DFT results

According to AM05, La2ScTiO6 in Fm-3m (keeping the La2ScAlO6 lattice) has a density of states within about 0.2 eV of the Fermi level of 0.361 states/eV per atom.

At the DFT (PBEsol) level, Ba2FeTaO6 in P4/mmm (6 GPa) shows a density of states within about 0.2 eV of the Fermi level of 0.260 states/eV per atom, a spin polarisation near the Fermi level of -39.88 % and a largest spin moment on one atom of 3.096 μB.

According to DFT (r2SCAN), CoFe in Pm-3m has a density of states within about 0.2 eV of the Fermi level of 0.396 states/eV per atom, a mean Fermi velocity of 5.383 10⁵ m/s, a spin polarisation near the Fermi level of -32.29 % and a largest spin moment on one atom of 2.994 μB. Measurements on it find an ordered moment of 3.05 μB (ordered CsCl type, for Fe, approximate).

According to revPBE, CuNiCl4 in Cmmm has a density of states within about 0.2 eV of the Fermi level of 0.490 states/eV per atom, a spin polarisation near the Fermi level of 85.75 % and a largest spin moment on one atom of 1.188 μB.

At the DFT (PBEsol) level, HgMn3S2Te2 in P3m1 (remark: doubtful) shows a density of states within about 0.2 eV of the Fermi level of 0.378 states/eV per atom and a spin polarisation near the Fermi level of -49.26 %.

At the vdW-DF level, ordered Sn0.25Ge0.75Te in Pm ((001) plane strained biaxially by -1%) (remark: doubtful) shows a density of states within about 0.2 eV of the Fermi level of 0.034 states/eV per atom.

According to DFT (PBEsol), InGa2AlSe6 in R3 (+0.8% biaxial strain in the (0001) plane) (remark: doubtful) has a density of states within about 0.2 eV of the Fermi level of 0.015 states/eV per atom.

According to DFT (r2SCAN), Ge2Pb3C3Sn2 in R3m has a density of states within about 0.2 eV of the Fermi level of 0.191 states/eV per atom.

According to LAK, TaTi3Si4 in Pmmm ((001) plane strained biaxially by +4.5%) has a density of states within about 0.2 eV of the Fermi level of 0.529 states/eV per atom.

At the DFT (r2SCAN) level, W5Mo2 in I4/mmm ((001) plane strained biaxially by +1.2%) shows a density of states within about 0.2 eV of the Fermi level of 0.470 states/eV per atom.

According to DFT (PBE), WPtNi in Imm2 (+1.2% shear strain between [001] and [100]) has a density of states within about 0.2 eV of the Fermi level of 0.582 states/eV per atom and a mean Fermi velocity of 4.585 10⁵ m/s.

According to DFT (r2SCAN), ordered Hf0.25Ti0.75N in C2/m ((001) plane strained biaxially by +1.5%) has a density of states within about 0.2 eV of the Fermi level of 0.434 states/eV per atom, an energy relative to the unstrained cell of 7.868 meV/atom and a mean in-plane stress, positive in tension of 8.304 GPa.

According to DFT (r2SCAN), FeNbS4 in P-6m2 has a density of states within about 0.2 eV of the Fermi level of 0.492 states/eV per atom, a spin polarisation near the Fermi level of -20.97 % and a largest spin moment on one atom of 2.534 μB.

According to r²SCAN+rVV10, CoNiGeSi in P21 (-0.5% biaxial strain in the (010) plane) has a density of states within about 0.2 eV of the Fermi level of 0.443 states/eV per atom.

According to DFT (PBEsol), Co3Pd in P-6m2 has a density of states within about 0.2 eV of the Fermi level of 0.983 states/eV per atom, a mean Fermi velocity of 3.016 10⁵ m/s, a spin polarisation near the Fermi level of -66.91 % and a largest spin moment on one atom of 1.776 μB.

According to DFT (r2SCAN), VW in Pm-3m has a density of states within about 0.2 eV of the Fermi level of 0.799 states/eV per atom and a mean Fermi velocity of 5.731 10⁵ m/s.